With transition-state theory on HSE06-D3(BJ)//r2SCAN+rVV10 with a CCSD(T) cluster correction, we obtain for the reaction O-GeCl3* + NH3 → O-GeCl2(NH2)* + HCl (co-reactant's ligand exchange; following O-H* + GeCl4 → O-GeCl3* + HCl; the grafted Ge is bonded to one O of the surface) on α-cristobalite SiO2(101) at a hydroxyl coverage of 4.9 nm⁻² (one OH per silanol Si) (computational cell spanning 1.63 nm^2) (remark: r2SCAN+rVV10 missed its lab check on barriers; the products lie above the transition state) a log10 of the rate constant of crossing the barrier in s⁻¹ (from the adsorbed state, 300 °C) of 6.8 and a log10 of the rate constant of crossing the barrier in s⁻¹ (from the adsorbed state, 400 °C) of 7.6. Calculations on the reaction NH2* + H2O2 → OOH* + NH3 (surface group's replacement) on amorphous Si3N4 with 4.3 NH2 and 4.3 NH per nm² (computational cell spanning 1.16 nm^2) with transition-state theory on r2SCAN+rVV10 (remark: not checked against measurements; its edge-sharing tetrahedra may be unusually reactive; one patch of a glass that a learned potential made) yield a log10 of the rate constant of crossing the barrier in s⁻¹ (from the adsorbed state, 400 °C) of 3.2. With transition-state theory on RPBE//r2SCAN+rVV10, we obtain for the etch step (*Ge)(*Si)(*SiH)GeF + HF(g) + H2O(g) → (*Si)(*SiH)GeF2 + *GeH + H2O(g) (HF breaking the Ge-Ge back bond, with H2O as the proton's relay) on (2×1) Si0.5Ge0.5(100) with one hydrogen atom chemisorbed on each atom of the surface dimers (initial d(Ge–F) = 1.77 Å, d(Ge–Si) = 2.40 and 2.47 Å, d(Ge–Ge) = 2.44 Å at the reacting Ge, cleaved bond 2.44 Å, cell area 1.22 nm²) (remark: r2SCAN+rVV10 missed its lab check on barriers; one random arrangement of the alloy) a log10 of the rate constant of crossing the barrier in s⁻¹ (from the adsorbed state, 25 °C) of -17.0, a log10 of the rate constant of crossing the barrier in s⁻¹ (from the adsorbed state, 250 °C) of -4.9 and a log10 of the rate constant of crossing the barrier in s⁻¹ (from the adsorbed state, 600 °C) of 1.6. Calculations on the etch step *OH + *OH → *O + H2O(g) (H2O forming from OH and a neighbouring OH; once the site has reacted with 2 HCl) on bare a-Al2O3 (initial-state d(O–H) = 0.97 Å, d(O–Al) = 1.85, 1.88, 2.40 Å, broken bond 0.97 Å, 1.11 nm² surface cell) with transition-state theory on RPBE//r2SCAN+rVV10 (remark: not checked against measurements; one patch of a glass that a learned potential made; the initial surface may have a lower form; the products lie above the transition state) yield a log10 of the rate constant of crossing the barrier in s⁻¹ (25 °C) of -8.1, a log10 of the rate constant of crossing the barrier in s⁻¹ (250 °C) of 1.1 and a log10 of the rate constant of crossing the barrier in s⁻¹ (600 °C) of 6.0. With transition-state theory on rev-vdW-DF2//r2SCAN+rVV10, we obtain for the reaction SiH2Cl* → SiHCl* + H* (decomposition of an adsorbed fragment; the group's H moves to a surface Si atom that is two bonds from its site) at the two atoms of one dimer (Si-SiH2Cl and Si-Cl) on otherwise bare Si(001)-(2×1) strained +1.5% in plane (2.44 nm² simulation cell) (remark: r2SCAN+rVV10 missed its lab check on barriers; a bare dimer is flat rather than buckled in some state; a spin crossing wasn't calculated; on this stretched face a flat dimer may be lower; the reference surface relaxed to a lower form) a log10 of the rate constant of crossing the barrier in s⁻¹ (400 °C) of 4.8, a log10 of the rate constant of crossing the barrier in s⁻¹ (600 °C) of 6.7, a log10 of the rate constant of crossing the barrier in s⁻¹ (800 °C) of 7.9 and a log10 of the rate constant of crossing the barrier in s⁻¹ (1000 °C) of 8.7.